hafnium zirconate (P-4m2, #115) (uniaxially strained by +1.6% along [001], zero transverse strain) was studied in DFT (PBE), where its mean nearest-neighbor separation equals 2.067 Å, its minimum first-shell coordination distance d_min of Hf equals 2.062 Å and its longest Hf–X distance (X = first-shell neighbor) equals 2.062 Å.